Simulation summary

Formula  Symmetry  Case  Functional  Remark  Result
C2H5(ads) → CH3CH(ads) + H(ads) on HfSi(210) (Si termination, b < c < a setting)  -  -  optB88-vdW//rev-vdW-DF2  not checked against measurements  reaction energy (each species adsorbed separately) -0.31 eV
the reaction Rh(cod)(Cp)* → Rh(cyclo[CH2CH2CHCHCH2CHCHCH])(Cp)* + H* on Rh(100)  -  cod: 1,5-cyclooctadiene  harmonic transition-state theory on rev-vdW-DF2  this method missed its lab check on barriers; an adsorbate's ring lies on the surface, and has nearly left its metal  log10 of the backward rate constant in s⁻¹ (300 °C, per site at unit coverages) -11.9
aqueous oxidation of the Si-H bond of Si(OSiH3)(SiH3)2-H (a cluster model of silicon's native oxide) by peracetic acid with HF  -  extra explicit H2O: 3, etchant: 1 M and preassociated, oxidation: multistep  PBE0-D3(BJ)/SMD//B3LYP-D4  this method missed its lab check  Gibbs energy barrier at 25 °C (largest rise from the reactants or any minimum reached first) 93.5 kJ/mol; log10 of the Eyring rate per bond in s⁻¹ (25 °C, 1 mol/L of preassociated etchant) -3.6
reaction Ru(acac)2(CO)2* → Ru(acac)2(CO)* + CO* on Ru(10-11)  -  acac: acetylacetonate  r²SCAN+rVV10//rev-vdW-DF2  the same calculation in rev-vdW-DF2 missed its lab check  activation barrier from the adsorbed reactant 0.17 eV; energy of the transition state relative to the gas-phase reactant -5.31 eV
hexagonal La2O3  P-3m1  Ni on La's site, charge +1, spin 2, about Cs symmetry, nucleus: O with 1 Ni at 1.86 Å and 3 La at 2.52 to 2.67 Å, 1.86 Å from the atom with the most spin, mean of 2 alike  r²SCAN on HSE06 geometries  a lower, rearranged state exists; in a test radical the isotropic part was over 25% off the all-electron value  isotropic ¹⁷O hyperfine coupling a -17.0 MHz; axial ¹⁷O hyperfine coupling b (A∥ = a + 2b) 4.12 MHz
hydroxyl-terminated monoclinic HfO2(-111) with 2.3 terminal and 2.3 bridged OH per nm²  -  band of the O-H stretch of OH bonded to Mo (one mode per cell) at the reacting site after the step O-MoO2Cl* + H2O → O-MoO2(OH)* + HCl (earlier: MoO2Cl2 binds at O-H and loses Cl as HCl), cell area 1.3 nm²  DFT-PBEsol  such values missed their lab check in r2SCAN+rVV10; the product may have lower forms  harmonic wavenumber 3706 cm-1
elementary step Co(CH2CHCH)* + * → Co* + CH2CHCH* on CoSi2(110) (Co/Si termination)  -  -  optB88-vdW//rev-vdW-DF2  the same calculation in rev-vdW-DF2 missed its lab check; the barrier may be far too high, as the top wasn't joined to the reactant; no saddle, as the path falls straight to the products  energy of the proposed path's top above the adsorbed reactant 0.38 eV
bare MgO (100) substrate  -  F atom (bonded to 5 Mg of the surface) of the adsorbed product of the step WF6 → WF5* + F*, at a coverage of 0.71/nm²  r²SCAN ΔSCF on r²SCAN+rVV10 geometries  its lab check passed, but had no case like this; the product may have lower forms  core-level F 1s binding energy (from the vacuum level of the adsorbate-free surface, calibrated to one measured line) 690.34 eV
SiMe3(NMe2) adsorbed on Si(111), with one F on each top Si atom  -  molecular adsorption, coverage 0.87 nm⁻²  rev-vdW-DF2//r²SCAN+rVV10  not checked against measurements; the gap nearly closes, so it's sensitive to the cell and method; an idealized termination  adsorption energy (negative if bound) -0.37 eV
amorphous oxide of Ga and Zn in the atomic ratio 2:1  -  Zn atom (bonded to 4 O; 3.42 Å from the defect) at an O vacancy (charge +2; the missing O was bonded to 3 Ga; nearest metals Ga at 2.7 Å, Ga at 2.7 Å, Ga at 3.3 Å, Zn at 3.3 Å and Ga at 3.3 Å)  HSE06 on r²SCAN geometries  such values missed their lab check; a learned potential made the glass  quadrupole coupling C_Q of ⁶⁷Zn 17.8 MHz
V_O–H complex near the a-Al2O3/β-Ga2O3(-201) interface  -  interface 1, 6.0 Å deep in β-Ga2O3  hybrid DFT (HSE06)  one site in one model; a metastable level; the passivant doesn't stay bonded at the defect; this method missed its lab check  transition level above valence band of β-Ga2O3 (+2/+1) 1.39 eV
the gas-phase ion-pair formation e⁻ + InCl2(NMe2) → InCl2⁻ + NMe2⁺ (rearranged) + e⁻  -  -  PBE0-D3(BJ)//ωB97X-D3(BJ)  not checked against measurements  thermochemical threshold energy at 0 K 4.88 eV
dissociation of adsorbed Si3H8 into adsorbed SiH3SiH2SiH2 and adsorbed H on the Si-terminated (011) surface of MnP-type RhSi (b < a < c setting) precovered with 10.1 F per nm²  -  surface cell area 1.58 nm²  r²SCAN+rVV10//rev-vdW-DF2  the same calculation in rev-vdW-DF2 missed its lab check on clean surfaces' barriers; the layer has a lower arrangement that the search missed; the surface itself rearranges; counts from the reactant's rearranged layer; may include a further rebuilding of the surface; a lower path, on which other bonds change too, may exist; the barrier may be too low, as DFT didn't follow the whole path; any barrier to entering the layer is left out; DFT didn't follow the whole path  energy of the transition state relative to the gas-phase reactant -0.98 eV
hafnon (hafnium silicate)  -  defect pair of a Si-on-Hf antisite and a substitutional N impurity at the O site, charge state +1  DFT (r2SCAN)  such values missed their lab check  initial-state O 1s binding-energy shift from the perfect crystal (one atom 2.0 Å from the defect's centre) 2.36 eV; initial-state O 1s binding-energy shift from the perfect crystal (one atom 2.1 Å from the defect's centre) 0.99 eV; initial-state O 1s binding-energy shift from the perfect crystal (one atom 2.3 Å from the defect's centre, the lower in value of 2 sorts there) 0.46 eV; initial-state O 1s binding-energy shift from the perfect crystal (one atom 2.3 Å from the defect's centre, the higher in value of 2 sorts there) 0.54 eV; initial-state O 1s binding-energy shift from the perfect crystal (one atom 2.8 Å from the defect's centre, the lower in value of 2 sorts there) -0.70 eV; initial-state O 1s binding-energy shift from the perfect crystal (one atom 2.8 Å from the defect's centre, the higher in value of 2 sorts there) 0.77 eV
H_i defect in amorphous In-Ga-Sn oxide, cation ratio In:Ga:Sn = 4:1:1  -  -  DFT (r2SCAN)  a learned potential made the glass; not checked against measurements; the RPA puts such levels lower in energy; some of its traps are shallow in r2SCAN, and may ionise in a larger cell  standard deviation over samples of the transition level (+1/-1, between each charge's most stable site) 0.23 eV
gaseous BMe2(OSiH3)  -  name: dimethyl(siloxy)borane  binary-encounter-Bethe (BEB) theory on G0W0 levels//ωB97X-D3(BJ)  not checked against measurements  electron energy at the peak of the ionization cross section 73 eV
the aqueous cleavage of the Si-O bond of Si(OH)F2-OSiH3 (a cluster model of SiO2) by OH⁻  -  no further explicit waters, etchant at 1 mol/L, associative path  ωB97M-V/SMD//B3LYP-D4  this method missed its lab check; with so few waters the separated reactants lie too high, so the etchant seems too reactive  electronic energy of the reactant complex relative to the separated reactants -119.8 kJ/mol; electronic energy of the first transition state relative to the separated reactants (Si-O forms and H transfer) -54.1 kJ/mol; electronic energy of the intermediate relative to the separated reactants (adduct) -161.7 kJ/mol; electronic energy of the second transition state relative to the separated reactants (Si-O breaks) -85.2 kJ/mol; electronic energy of the product complex relative to the separated reactants -110.5 kJ/mol
bixbyite In2O3  Ia-3  Au on In's site, S6-symmetric In site, neutral  HSE06 (partly with r²SCAN force constants) + T-matrix and Boltzmann transport  the same calculation in r2SCAN missed its lab check  lattice thermal conductivity at 300 K (1e17 defects/cm³) 12.8 W/(m K); lattice thermal conductivity at 300 K (1e18 defects/cm³) 12.7 W/(m K); lattice thermal conductivity at 300 K (1e19 defects/cm³) 12.6 W/(m K); lattice thermal conductivity at 300 K (1e20 defects/cm³) 11.4 W/(m K); lattice thermal conductivity at 300 K (1e21 defects/cm³) 7.49 W/(m K)
gaseous NbPhF4  -  name: tetrafluoro(phenyl)niobium  ωB97M-V//ωB97X-D3(BJ)  -  Nb 4d share of the extra electron's orbital in the relaxed anion 76 %; F 2p share of the extra electron's orbital in the relaxed anion 15 %; share of the extra electron's orbital in the relaxed anion that lies outside the free atoms' occupied shells 7 %; root-mean-square radius of the extra electron's orbital in the relaxed anion 1.3 Å
Mo3Al  Pm-3n  Cr3Si-type structure, in shear on (011) along [100], other stresses relaxed  RPBE  -  true shear stress (at 1.4% shear strain) 1.42 GPa; true shear stress (at 3.5% shear strain) 3.53 GPa; true shear stress (at 7% shear strain) 6.98 GPa; true shear stress (at 10.5% shear strain) 10.3 GPa; true shear stress (at 14% shear strain) 13.4 GPa; true shear stress (at 17.5% shear strain) 16.1 GPa
rutile titanium dioxide  -  substitutional Co impurity at the Ti site, charge 0, spin 1/2, about C1 symmetry, nucleus: O with 1 Co at 1.91 Å and 2 Ti at 1.93 to 2.00 Å, 1.91 Å from the atom with the most spin  DD-PBE0 on HSE06 geometries  a lower, rearranged state exists  isotropic ¹⁷O hyperfine coupling a 0.11 MHz; axial ¹⁷O hyperfine coupling b (A∥ = a + 2b) -8.39 MHz; quadrupole coupling eQVzz/h of ¹⁷O -5.05 MHz; net spin on the atom (in its Voronoi cell) 0.026 electrons
gas-phase dissociative electron attachment e⁻ + SiCl3(NEtMe) → SiCl2(NEtMe)⁻ + Cl  -  -  CCSD(T)//ωB97X-D3(BJ)  not checked against measurements  thermochemical threshold energy at 0 K 2.44 eV
iridium monosilicide  Pnma, No. 62  substitutional Y impurity at the Si site, chemical-potential range limited by precipitation of the pure elements or by vacancies forming spontaneously, without other compounds as competing phases  optB86b-vdW on r²SCAN geometries  not checked against measurements  solution energy (Ir-rich, Y from bulk Y) 0.16 eV; solution energy (Si-rich, Y from bulk Y) 1.45 eV
4H-SiC  P63mc  Mg on Si's site next to Ti on Si's site, 4H polytype, charge -2, C1 symmetry, atom: the defect's Mg, with 4 C as neighbours  DFT (r2SCAN)  -  on-site force constant (stiffest axis, with all other atoms held) 14.9 eV/Å²; on-site force constant (middle axis, with all other atoms held) 14.3 eV/Å²; on-site force constant (softest axis, with all other atoms held) 13.2 eV/Å²
gaseous Mn(OAc)  -  name: (acetato)manganese  binary-encounter-Bethe (BEB) theory on G0W0 levels//ωB97X-D3(BJ)  not checked against measurements  peak total electron-impact ionization cross section 11.6 Å²; electron energy at the peak of the ionization cross section 86 eV
gas-phase abstraction MoCp2Cl2 + CH3 → MoCp2Cl + CH3Cl  -  -  PW6B95-D3(BJ)//ωB97X-D3(BJ)  the same calculation in ωB97M-V missed its lab check on activation energies  activation enthalpy at 298 K (from separated reactants, doublet path) 32.0 kJ/mol
a-InGaZnO4 functionalized with OH at 6.9 groups/nm²  -  C atom (in C6H15O3Ti; bonded to 3 H and C; one of 4 alike) of the adsorbed product of the step O-Ti(OiPr)3* + H2O → O-Ti(OH)(OiPr)2* + iPrOH (earlier: Ti(OiPr)4 binds at O-H and loses OiPr as iPrOH), at a coverage of 0.86/nm²  r²SCAN ΔSCF on r²SCAN+rVV10 geometries  its lab check passed, but had no case like this; one small patch, and a learned potential made the glass; the surface is metastable, as it has a lower form; the product may have lower forms  core-level C 1s binding energy (from the vacuum level of the adsorbate-free surface, calibrated to one measured line) 289.80 eV
dicobalt hexacarbonyl tert-butylacetylene adsorbed on Si0.5Ge0.5(100), with OH on each dimer's Si and H on its Ge, on alternate sides of the row  -  molecular adsorption, coverage 0.41 nm⁻²  r²SCAN+rVV10  not checked against measurements; one random arrangement of the alloy  adsorption energy (negative if bound) -0.83 eV
a bilayer of GaSe-type Ga2SSe (S-Ga-Ga-Se from the bottom) on H-MoTe2 midway between AbA BccB and AbA CaaC stacking  -  sites lettered from the bottom, anions in capitals, strained to a common lattice  r²SCAN+rVV10  not checked against measurements  energy relative to AbA BccB stacking 19.55 meV per unit cell; interlayer spacing between the facing atomic planes 3.513 Å; electrostatic potential step (vacuum above minus below) 249.7 mV
N on O's site with added H near the interface of amorphous HfO2 on amorphous In3GaZn2O8  -  2.6 Å into the amorphous In3GaZn2O8 from interface 1  DFT (r2SCAN)  one site in one model; includes a wider rearrangement of the stack; not checked against measurements  binding energy (positive if bound) relative to a free H atom (charge +2 before and after) 4.21 eV
Ge(100)-(2×1) surface made up of H–Ge–Ge–SH dimers with all SH groups on one side of the row  -  band of the Ge-S stretch of SH bonded to Ge (2 modes per cell) at the reacting site after the step S-H* + Hf(NMe2)4 → S-Hf(NMe2)3* + HNMe2, cell area 1.3 nm²  DFT-PBEsol  not checked against measurements; the product may have lower forms  infrared intensity (per cell, field normal to the surface) 2.3 km/mol
α-quartz silica  P3221, No. 154  defect pair of a substitutional Hf impurity at the Si site and a substitutional Hf impurity at the Si site, q = +1, S = 1/2, approximately C1 symmetry  PBEsol on HSE06 geometries  -  net spin on all the Hf atoms -0.02 electrons; net spin on all the O atoms 1.02 electrons; net spin on all the Si atoms 0.00 electrons